DFT results

| compound | space group | case | method | remark | result | lab value |
|---|---|---|---|---|---|---|
| rock-salt InAs | Fm3̄m, No. 225 | uniaxial [110] strain of -1.5% | optB88-vdW | - | density of electronic states g(E) within roughly 0.2 eV on either side of the Fermi level 0.620 states/eV per atom; average Fermi velocity 7.879 10⁵ m/s; strain energy 1.071 meV/atom; longitudinal stress in uniaxial tension (+) or compression (−) -0.943 GPa | - |
| hexagonal Nb-Cd compound NbCd₂ | P6/mmm, No. 191 | - | HISS+SOC | - | density of electronic states g(E) within roughly 0.2 eV on either side of the Fermi level 0.544 states/eV per atom; average Fermi velocity 2.992 10⁵ m/s | - |
| orthorhombic ordered W₀.₇₅Mo₀.₂₅ | Immm, No. 71 | - | HSE06 hybrid DFT | - | density of electronic states g(E) within roughly 0.2 eV on either side of the Fermi level 0.347 states/eV per atom; average Fermi velocity 8.605 10⁵ m/s | - |
| Y2RhGa3 | Cm | - | WC | - | density of electronic states g(E) within roughly 0.2 eV on either side of the Fermi level 0.594 states/eV per atom | - |
| hexagonal BaAuO₂ (barium gold oxide) | P6₃/mmc, No. 194 | +1.12% shear deformation between [0001] and [112̄0] | DFT (PBEsol) | - | density of electronic states g(E) within roughly 0.2 eV on either side of the Fermi level 1.450 states/eV per atom; strain energy 0.057 meV/atom; τ 0.071 GPa | - |
| trigonal CrGa₂Te₄ (chromium gallium telluride) | P3̄m1, No. 164 | - | r2SCAN+rVV10+SOC | - | density of electronic states g(E) within roughly 0.2 eV on either side of the Fermi level 0.350 states/eV per atom; max. atomic spin moment m_s 3.731 μ_B; maximum absolute site-resolved orbital moment m_orb 0.043 μ_B | - |
| monoclinic V-Ru-Ir compound V₃Ru₂Ir | C2/m, No. 12 | - | DFT (PBEsol) | - | density of electronic states g(E) within roughly 0.2 eV on either side of the Fermi level 1.374 states/eV per atom; shear modulus (VRH average) 75.23 GPa; isotropic Young's modulus in the Voigt–Reuss–Hill (VRH) scheme 206.9 GPa; ν_H 0.375; v_L (polycrystal) 5.756 km s⁻¹; transverse wave speed c_T in a polycrystalline solid 2.573 km s⁻¹ | - |
| YPtPdIn | F-43m | - | r2SCAN meta-GGA | - | density of electronic states g(E) within roughly 0.2 eV on either side of the Fermi level 0.449 states/eV per atom; average Fermi velocity 7.505 10⁵ m/s; direction-averaged Drude plasma frequency 6.004 eV; ρ × λ (directional average) 10.63 10⁻¹⁶ Ω m² | - |
| ScTiCu2 | Pmma | - | r2SCAN meta-GGA | - | density of electronic states g(E) within roughly 0.2 eV on either side of the Fermi level 0.730 states/eV per atom; degree of spin polarisation around E_F 22.21 %; max. atomic spin moment m_s 0.346 μ_B | - |
| Sr2Cu | Fm-3m | on the lattice of Sr2Rh | HSE06 hybrid DFT | doubtful: the average over energy may be far from the value at the Fermi level itself, and can even change the other way | density of electronic states g(E) within roughly 0.2 eV on either side of the Fermi level 0.747 states/eV per atom | - |
| WRu2Si | P4/mmm | - | rev-vdW-DF2 | - | density of electronic states g(E) within roughly 0.2 eV on either side of the Fermi level 0.569 states/eV per atom; average Fermi velocity 5.302 10⁵ m/s | - |
| cubic Mn₂CoSi (manganese cobalt silicide) | F4̄3m, No. 216 | lattice parameters set to Mn₂RuSi values | HSE06 hybrid DFT | - | density of electronic states g(E) within roughly 0.2 eV on either side of the Fermi level 0.172 states/eV per atom; degree of spin polarisation around E_F 56.34 %; max. atomic spin moment m_s 3.991 μ_B | - |
| tetragonal Y₂SiS | I4₁/amd, No. 141 | - | DFT (PBEsol) | - | density of electronic states g(E) within roughly 0.2 eV on either side of the Fermi level 0.247 states/eV per atom; shear modulus (VRH average) 52.33 GPa; isotropic Young's modulus in the Voigt–Reuss–Hill (VRH) scheme 129.6 GPa; single-crystal elastic constant C11 202.9 GPa; single-crystal elastic constant C12 24.09 GPa; single-crystal elastic constant C13 21.78 GPa | - |
| hexagonal Zr-Ag-Al compound ZrAgAl | P6̄m2, No. 187 | uniaxial [0001] strain of -1.5% | HSE06 hybrid DFT | - | density of electronic states g(E) within roughly 0.2 eV on either side of the Fermi level 0.472 states/eV per atom; average Fermi velocity 4.683 10⁵ m/s; strain energy 1.131 meV/atom; longitudinal stress in uniaxial tension (+) or compression (−) -1.468 GPa | - |
| tetragonal Mn₃Ge (manganese germanide) | I4/mmm, No. 139 | +1% equibiaxial strain in (100), other strain components zero | r2SCAN meta-GGA | not the ground state | density of electronic states g(E) within roughly 0.2 eV on either side of the Fermi level 0.625 states/eV per atom; average Fermi velocity 3.606 10⁵ m/s; degree of spin polarisation around E_F -10.28 %; max. atomic spin moment m_s 3.388 μ_B; strain energy 54.01 meV/atom; average in-plane stress (σ_xx + σ_yy)/2 (tensile > 0) -11.52 GPa | unstrained Mn3Ge (D0_22, I4/mmm): ordered moment 3.4 μB (for Mn, 298 K, composition Mn3.4Ge, site I) |
| tetragonal Mg-La-Y compound MgLa₂Y | P4/mmm, No. 123 | - | DFT-LDA | - | density of electronic states g(E) within roughly 0.2 eV on either side of the Fermi level 1.138 states/eV per atom; average Fermi velocity 3.121 10⁵ m/s | - |